Computed values

Crystal; Case; Functional; Remark; Log10 of the rate constant in cm³ molecule⁻¹ s⁻¹ (100 °C, high-pressure limit); Log10 of the rate constant in cm³ molecule⁻¹ s⁻¹ (200 °C, high-pressure limit); Log10 of the rate constant in cm³ molecule⁻¹ s⁻¹ (300 °C, high-pressure limit); Log10 of the rate constant in cm³ molecule⁻¹ s⁻¹ (400 °C, high-pressure limit)
reaction of SiF4 with Si2Cl6 to form SiCl3SiF3 and SiCl3F in the gas phase; -; transition-state theory with Eckart tunneling on ωB97M-V//ωB97X-D3(BJ); not checked against measurements; -55.6; -46.9; -41.2; -37.1
gas-phase conversion of TaCl5 to Ta(PH2)Cl4 via protonolysis by PH3 with release of HCl; -; transition-state theory with Eckart tunneling on r2SCAN-D4//ωB97X-D3(BJ); the same calculation in ωB97M-V missed its lab check on rates; -25.4; -22.8; -21.1; -19.8
vapor-phase abstraction reaction of Al(C2H5)3 with oxygen atoms producing Al(C2H4)(C2H5)2 and OH; -; transition-state theory with Eckart tunneling on r2SCAN-D4//ωB97X-D3(BJ); "in ωB97M-V at 300 °C it's limited by collisions, so only an upper bound; overstated, as the saddle lies below the reactants; the pair may be trapped as a complex"; -9.2; -9.2; -9.1; -9.1
gas-phase protolysis MoO2(acac)2 + HI → MoO2(acac)I + Hacac; Hacac: acetylacetone (enol), acac: acetylacetonate; transition-state theory with Eckart tunneling on r2SCAN-D4//ωB97X-D3(BJ); the same calculation in ωB97M-V missed its lab check on rates; -20.9; -19.5; -18.5; -17.9
gas-phase silylation reaction Sn(N(CH3)2)4 + Si2H6 → Sn(N(CH3)2)3(SiH3) + SiH3N(CH3)2; -; transition-state theory with Eckart tunneling on PW6B95-D3(BJ)//ωB97X-D3(BJ); not checked against measurements; -25.8; -23.7; -22.3; -21.2
gas-phase protonolysis WOCl4 + HN(CH3)2 → WO(N(CH3)2)Cl3 + HCl; -; transition-state theory with Eckart tunneling on CCSD(T)//ωB97X-D3(BJ); "the same calculation in ωB97M-V missed its lab check on rates; its basis overbinds saddles with such heavy atoms, so the barrier is probably too low"; -17.4; -16.8; -16.4; -16.1
abstraction Al(C2H5)3(g) + CF3(g) → Al(C2H4)(C2H5)2(g) + CHF3(g); -; transition-state theory with Eckart tunneling on r2SCAN-D4//ωB97X-D3(BJ); -; -14.5; -14.5; -14.5; -14.4
gas-phase conversion of TaBr5 to Ta(PH2)Br4 via protonolysis by PH3 with release of HBr; -; transition-state theory with Eckart tunneling on ωB97M-V//ωB97X-D3(BJ); this method missed its lab check on rates; -26.2; -23.5; -21.8; -20.5